{"compound": "monoclinic Al2O3(100)/zircon-type NbBO4(110) heterojunction", "method": "r2SCAN+rVV10 with HSE06 band edges", "valence band step from NbBO4 to Al2O3 [eV]": 1.42, "conduction band step from NbBO4 to Al2O3 [eV]": 3.75}
{"compound": "Pmc21 InGaN2(010) [wurtzite (10-10)] on Fdd2 Ba3P4(110)", "method": "r2SCAN+rVV10 with HSE06 band edges", "valence band step from Ba3P4 to InGaN2 [eV]": -1.24, "conduction band step from Ba3P4 to InGaN2 [eV]": -0.71}
{"compound": "I-42d AgInS2(101) on I-42d ZnGeAs2(101), fit 2", "method": "r2SCAN+rVV10 with HSE06 band edges", "remark": "this method missed its lab check", "valence band step from ZnGeAs2 to AgInS2 [eV]": -0.61, "conduction band step from ZnGeAs2 to AgInS2 [eV]": -0.17}
{"compound": "hexagonal CaAgP(10-10)/trigonal Ge2As2Te5(0001) heterojunction", "method": "r2SCAN+rVV10 with HSE06 band edges", "valence band step from Ge2As2Te5 to CaAgP [eV]": 0.51, "conduction band step from Ge2As2Te5 to CaAgP [eV]": 0.24}